Calculated properties

Within r²SCAN, orthorhombic YIr2PtGa2 (#65) is found to have a cell volume per atom of 17.2 Å³ per atom.
Within rev-vdW-DF2, triclinic BS2ClF6 (#1) is found to have a cell volume per atom of 17.4 Å³ per atom.
Within r²SCAN+rVV10, orthorhombic BiTeBr (bismuth tellurobromide) (#62) is found to have a net magnetic moment μ of 0.00 μ_B/atom.
triclinic Zn(OH)2·3H2O (#1) was studied in r²SCAN+rVV10, where its formation energy per atom equals -1.13 eV per atom.
Within r²SCAN, orthorhombic CaMnCo4 (#65) is found to have a net magnetic moment μ of 1.79 μ_B/atom.
orthorhombic EuWC2 (#62) was studied in r²SCAN, where its compression modulus equals 143 GPa.
Within r²SCAN, trigonal Y2AgGa3 (#156) is found to have a cell volume per atom of 20.9 Å³ per atom.
Within PBE, V2Ir7 (Cmmm) is found to have a formation energy per atom of -0.43 eV per atom.
Within r²SCAN+rVV10, Na3Mg2PCl4 (R-3m) is found to have a formation energy per atom of -1.81 eV per atom.
Within r²SCAN+U, orthorhombic KLiNi2O4 (#63) is found to have a cell volume per atom of 10.0 Å³ per atom.
Within r²SCAN, rhombohedral LiAlS2 (lithium aluminum disulfide) (#166) is found to have a theoretical band gap of 3.06 eV.
cubic HfIrSn (#216) was studied in PBEsol, where its cell volume per atom equals 20.8 Å³ per atom.
Within HSE06, tetragonal Li3PaO4 (#139) is found to have a theoretical band gap of 5.01 eV.
Within r²SCAN+rVV10, La2SbAs (R-3m) is found to have a cell volume per atom of 32.0 Å³ per atom.
Within r²SCAN+rVV10, trigonal HgB2C8N8 (#164) is found to have a net magnetic moment μ of 0.00 μ_B/atom.
Within r²SCAN+rVV10, monoclinic LiAg3Te2 (#4) is found to have a compression modulus of 51 GPa.